DFT results

Q: What does LAK on r²SCAN geometries give for a Zn atom (bonded to 4 O; 3.17 Å from the defect) at interstitial H (charge +1; as a hydroxyl; nearest metals Zn at 2.3 Å, Zn at 2.4 Å, Zn at 2.5 Å, Zn at 2.7 Å and Zn at 3.0 Å) in a-GaZnO (Ga:Zn = 1:5) (remark: such values missed their lab check; a learned potential made the glass; the sign means little, as η is near 1)?
A: The quadrupole coupling C_Q of ⁶⁷Zn is 23.2 MHz.

Q: What does HSE06 on r²SCAN geometries give for a Zn atom (bonded to 5 O; 3.68 Å from the defect) at interstitial H (charge -1; as H on metal; nearest metals Zn at 1.7 Å, Zn at 1.7 Å, Zn at 2.7 Å, In at 2.9 Å and Zn at 3.0 Å) in amorphous In-Ga-Zn oxide (In:Ga:Zn = 1:1:2) (remark: such values missed their lab check; a learned potential made the glass; usually not the lowest form at this charge)?
A: The quadrupole coupling C_Q of ⁶⁷Zn is 24.2 MHz.

Task: estimate the LAK on r²SCAN geometries result for a Zn atom (bonded to 3 O and 1 H; to 4 O without the defect; 1.74 Å from the defect) at an O vacancy holding one H (charge -1; as H on metal; the missing O was bonded to 1 Ga and 2 Zn; nearest metals Ga at 1.9 Å, Zn at 2.0 Å, Zn at 2.5 Å, Zn at 3.5 Å and Zn at 3.6 Å) in amorphous In-Ga-Zn-O (In:Ga:Zn = 1:1:4) (remark: such values missed their lab check; a learned potential made the glass; metals trap two of the electrons, and in HSE06 such forms are almost never as stable as charge +1; includes a lasting rearrangement of the glass).
Answer: quadrupole coupling C_Q of ⁶⁷Zn 16.2 MHz

Q: What does r²SCAN with semicore states give for a Zn atom (bonded to 4 O at 1.94 to 2.11 Å) in a-InZnO (In:Zn = 1:2) (quenched structure 2, no defects) (remark: such values missed their lab check; a learned potential made the glass)?
A: The quadrupole coupling C_Q of ⁶⁷Zn is 35.4 MHz.

Q: What does LAK on r²SCAN geometries give for a Zn atom (bonded to 4 O at 1.93 to 2.07 Å) in am-InGaZnO4 (quenched structure 4, no defects) (remark: such values missed their lab check; a learned potential made the glass)?
A: The quadrupole coupling C_Q of ⁶⁷Zn is 17.4 MHz.

Q: What does r²SCAN give for a Zn atom (bonded to 4 O; 3.19 Å from the defect) at interstitial H (charge +1; as a hydroxyl; nearest metals Zn at 2.5 Å, In at 2.5 Å, Zn at 2.8 Å, In at 2.8 Å and Zn at 2.8 Å) in amorphous In-Ga-Zn-O (In:Ga:Zn = 1:3:6) (remark: such values missed their lab check; a learned potential made the glass)?
A: The quadrupole coupling C_Q of ⁶⁷Zn is -14.8 MHz and the field-gradient asymmetry η is 0.71.

Task: estimate the HSE06 on r²SCAN geometries result for a Zn atom (bonded to 4 O; 2.62 Å from the defect) at interstitial H (charge +1; as a hydroxyl; nearest metals Zn at 2.5 Å, Zn at 2.5 Å, Zn at 2.6 Å, Zn at 2.6 Å and Zn at 2.6 Å) in a-InZnO (In:Zn = 1:3) (remark: such values missed their lab check; a learned potential made the glass; includes a lasting rearrangement of the glass).
Answer: quadrupole coupling C_Q of ⁶⁷Zn 15.6 MHz

Q: What does LAK on r²SCAN geometries give for a Zn atom (bonded to 3 O and 1 H; to 5 O without the defect; 1.88 Å from the defect) at an O vacancy holding two H (charge 0; as two H on metals; the missing O was bonded to 2 Ga and 1 Zn; nearest metals Ga at 1.9 Å, Zn at 1.9 Å, Ga at 2.2 Å, Ga at 2.8 Å and In at 3.6 Å) in amorphous In-Ga-Zn-O (In:Ga:Zn = 2:1:1) (remark: such values missed their lab check; a learned potential made the glass; includes a lasting rearrangement of the glass; the sign means little, as η is near 1)?
A: The quadrupole coupling C_Q of ⁶⁷Zn is 32.7 MHz.

Q: What does HSE06 on r²SCAN geometries give for a Zn atom (neighbours O at 1.88, 1.88 and 1.94 Å; nearest metal Zn at 2.78 Å; 2.52 Å from the defect) at an O vacancy (charge +2; the missing O was bonded to 4 Zn; nearest metals Zn at 2.1 Å, Zn at 2.5 Å, Zn at 2.6 Å, Zn at 2.7 Å and Zn at 3.7 Å) in a-InZnO (In:Zn = 1:5) (remark: such values missed their lab check; a learned potential made the glass; includes a lasting rearrangement of the glass)?
A: The quadrupole coupling C_Q of ⁶⁷Zn is 43.9 MHz and the field-gradient asymmetry η is 0.41.

Task: estimate the r²SCAN with semicore states result for a Zn atom (bonded to 4 O at 1.95 to 2.04 Å) in amorphous In-Ga-Zn-O (In:Ga:Zn = 3:1:1) (quenched structure 4, no defects) (remark: such values missed their lab check; a learned potential made the glass).
Answer: quadrupole coupling C_Q of ⁶⁷Zn -15.0 MHz

Q: What does LAK on r²SCAN geometries give for a Zn atom (bonded to 6 O; 3.99 Å from the defect) at interstitial H (charge -1; as H on metal; nearest metals In at 1.8 Å, Zn at 1.8 Å, In at 3.0 Å, Zn at 3.1 Å and Zn at 3.2 Å) in amorphous In-Ga-Zn-O (In:Ga:Zn = 2:1:2) (remark: such values missed their lab check; a learned potential made the glass; usually not the lowest form at this charge)?
A: The quadrupole coupling C_Q of ⁶⁷Zn is -31.4 MHz.

Task: estimate the r²SCAN result for a Zn atom (bonded to 4 O; 3.08 Å from the defect) at interstitial H (charge -1; as H on metal; nearest metals In at 1.7 Å, Ga at 2.6 Å, Zn at 2.7 Å, Ga at 2.8 Å and Zn at 3.1 Å) in amorphous In-Ga-Zn-O (In:Ga:Zn = 2:1:3) (remark: such values missed their lab check; a learned potential made the glass; usually not the lowest form at this charge; includes a lasting rearrangement of the glass).
Answer: quadrupole coupling C_Q of ⁶⁷Zn 28.9 MHz and field-gradient asymmetry η 0.13

Task: estimate the r²SCAN result for a Zn atom (bonded to 4 O; 3.80 Å from the defect) at an O vacancy holding one H (charge +1; as H on metal; the missing O was bonded to 3 In; nearest metals In at 2.0 Å, In at 2.1 Å, In at 2.8 Å, In at 3.3 Å and In at 3.7 Å) in amorphous In-Zn oxide (In:Zn = 2:1) (remark: such values missed their lab check; a learned potential made the glass).
Answer: quadrupole coupling C_Q of ⁶⁷Zn 19.8 MHz and field-gradient asymmetry η 0.83

Task: estimate the HSE06 on r²SCAN geometries result for a Zn atom (bonded to 4 O at 1.99 to 2.04 Å) in amorphous In-Zn oxide (In:Zn = 1:1) (defect-free, quenched sample 2) (remark: such values missed their lab check; a learned potential made the glass).
Answer: quadrupole coupling C_Q of ⁶⁷Zn 15.7 MHz

Q: What does r²SCAN give for a Zn atom (bonded to 5 O; to 4 O without the defect; 2.44 Å from the defect) at interstitial H (charge -1; as a hydroxyl; nearest metals Zn at 2.4 Å, In at 2.5 Å, In at 2.5 Å, In at 2.6 Å and In at 2.9 Å) in amorphous In-Ga-Zn oxide (In:Ga:Zn = 2:3:1) (remark: such values missed their lab check; a learned potential made the glass; metals trap two of the electrons, and in HSE06 such forms are almost never as stable as charge +1; includes a lasting rearrangement of the glass; the sign means little, as η is near 1)?
A: The quadrupole coupling C_Q of ⁶⁷Zn is -17.6 MHz and the field-gradient asymmetry η is 0.93.

Q: What does r²SCAN give for a Zn atom (bonded to 4 O and 1 H; to 5 O without the defect; 1.86 Å from the defect) at an O vacancy holding one H (charge +1; as H on metal; the missing O was bonded to 1 In, 1 Ga and 1 Zn; nearest metals Ga at 1.7 Å, Zn at 1.9 Å, In at 2.9 Å, Zn at 3.5 Å and Ga at 3.5 Å) in amorphous In-Ga-Zn-O (In:Ga:Zn = 1:2:1) (remark: such values missed their lab check; a learned potential made the glass; includes a lasting rearrangement of the glass)?
A: The quadrupole coupling C_Q of ⁶⁷Zn is 13.1 MHz and the field-gradient asymmetry η is 0.57.

Q: What does r²SCAN with semicore states give for a Zn atom (bonded to 5 O at 2.02 to 2.07 Å) in a-InZnO (In:Zn = 5:1) (quenched structure 1, no defects) (remark: such values missed their lab check; a learned potential made the glass)?
A: The quadrupole coupling C_Q of ⁶⁷Zn is 18.0 MHz.

Q: What does HSE06 on r²SCAN geometries give for a Zn atom (bonded to 4 O; to 5 O without the defect; 3.89 Å from the defect) at an O vacancy holding two H (charge +2; as one H on metal and a hydroxyl; the missing O was bonded to 2 In and 1 Zn; nearest metals In at 2.0 Å, In at 2.1 Å, Zn at 2.3 Å, In at 3.2 Å and Zn at 3.3 Å) in amorphous In-Ga-Zn-O (In:Ga:Zn = 5:1:3) (remark: such values missed their lab check; a learned potential made the glass; the sign means little, as η is near 1)?
A: The quadrupole coupling C_Q of ⁶⁷Zn is 20.3 MHz.

Task: estimate the LAK on r²SCAN geometries result for a Zn atom (bonded to 4 O; 3.35 Å from the defect) at interstitial H (charge -1; as H on metal; nearest metals Ga at 1.6 Å, In at 2.2 Å, Zn at 3.2 Å, Zn at 3.3 Å and Zn at 3.3 Å) in amorphous In-Ga-Zn-O (In:Ga:Zn = 3:1:2) (remark: such values missed their lab check; a learned potential made the glass; usually not the lowest form at this charge).
Answer: quadrupole coupling C_Q of ⁶⁷Zn 23.2 MHz

Task: estimate the HSE06 on r²SCAN geometries result for a Zn atom (bonded to 5 O; 2.63 Å from the defect) at interstitial H (charge +1; as a hydroxyl; nearest metals Zn at 2.6 Å, Zn at 2.6 Å, In at 2.6 Å, Zn at 2.8 Å and Zn at 2.8 Å) in amorphous In-Ga-Zn oxide (In:Ga:Zn = 5:1:6) (remark: such values missed their lab check; a learned potential made the glass; includes a lasting rearrangement of the glass).
Answer: quadrupole coupling C_Q of ⁶⁷Zn 19.7 MHz